Simulation summary

NbZr3C4 (R-3m, #166), (0001) biaxial strain, ε = -1%; r²SCAN; lattice parameter a: 3.253 angstrom; cell parameter along the c axis: 32.44 angstrom; ρ_calc: 6.947 g/cm^3; avg. NN distance rNN: 2.300 angstrom; shortest C–neighbor distance in the first coordination shell: 2.263 angstrom; first-shell C bond distance (max.): 2.344 angstrom
AuNiCs2F6 (Fm-3m, #225); CHGNet 0.3.0 (machine-learned potential); average volume per atom: 17 Å3/atom